At the HSE level, CuAu-ordered Ga₀.₅Al₀.₅N shows a net magnetic moment μ of 0.00 μB per atom.
At the r²SCAN level, Mo2Co2BeSi (Cmcm) shows a net magnetic moment μ of 0.33 μB per atom.
At the r²SCAN level, ScFe₃Si₂ (No. 191) shows a net magnetic moment μ of 0.00 μB per atom.
According to optB86b-vdW, Ga7Ge9Te8 (R3m) has a net magnetic moment μ of 0.00 μB per atom.
At the r²SCAN+rVV10 level, In₇AsP₆ (No. 119) shows a net magnetic moment μ of 0.00 μB per atom.
According to r²SCAN, Mg₃Zn₁₆AlO(OH)₂₀F₁₉ (No. 1) has a net magnetic moment μ of 0.00 μB per atom.
At the HSE level, Sr₂AlO₂N (No. 62) shows a net magnetic moment μ of 0.00 μB per atom.
According to r²SCAN, GeS2 (Ibam) has a net magnetic moment μ of 0.00 μB per atom.
According to r²SCAN, CsAlSe₂ (No. 15) has a net magnetic moment μ of 0.00 μB per atom.
According to r²SCAN+rVV10, Sr6PbZr(BO3)6 (R-3) has a net magnetic moment μ of 0.00 μB per atom.
According to r²SCAN, Y₄CoAu₃Pb₄ (No. 215) has a net magnetic moment μ of 0.14 μB per atom.
At the PBE0 level, Mg₂₀PdZr₉O₄₀ (No. 12) shows a net magnetic moment μ of 0.00 μB per atom.
According to HSE, Ni₆Sc₂O₉ (No. 162) has a net magnetic moment μ of 0.00 μB per atom.
At the r²SCAN+U level, MoO₃ (No. 198) shows a net magnetic moment μ of 0.00 μB per atom.
According to r²SCAN, ZnSc2Se4 (Fd-3m) has a net magnetic moment μ of 0.00 μB per atom.
According to r²SCAN, Li₁₃W₁₅N₂₈ (No. 148) (remark: the magnetic order is undecided) has a net magnetic moment μ of 0.00 μB per atom.